Calculated properties

## CO overlayer on Rh(100), periodic surface cell of 1.16 square nanometres
optB88-vdW//rev-vdW-DF2 results
E_ads per adsorbate at 0.9 nm⁻² (average, negative = bound): -2.06 eV
E_ads per adsorbate at 3.4 nm⁻² (average, negative = bound): -2.06 eV
E_ads per adsorbate at 5.2 nm⁻² (average, negative = bound): -2.06 eV
E_ads per adsorbate at 6.9 nm⁻² (average, negative = bound): -2.05 eV
E_ads per adsorbate at 8.6 nm⁻² (average, negative = bound): -2.00 eV
E_ads per adsorbate at 10.3 nm⁻² (average, negative = bound): -1.97 eV